Computed values

compound  space group  case  method  remark  result
SiO₂ (silicon(IV) oxide)  #136  (100) cleavage, rutile structure, cleaved between atomic layers 0.47 Å apart, both surfaces O-terminated  r²SCAN  -  broken-bond density 17.9 per nm²; longitudinal elastic constant normal to the plane 448 GPa
clean m-HfO₂(1̄11)  -  surface O atom (bonded to 2 Hf, and to Br of the adsorbate; 0.1 Å above the adsorbate-free surface's top heavy atom) beside reacted Br2 (split into Br (on Hf) and Br (on O)), θ = 0.76 nm⁻²  r2SCAN ΔSCF on r2SCAN+rVV10 geometries  its lab check passed, but had no case like this; other products may be lower; less sure, as electrons probably drifted into a level that the hole pulls down  O 1s binding energy (referenced to the vacuum level of the adsorbate-free surface, calibrated to one measured line) 537.04 eV; O 1s binding energy shift relative to the substrate peak 1.56 eV; O 1s XPS shift due to final-state effects, measured from the substrate's own peak 0.22 eV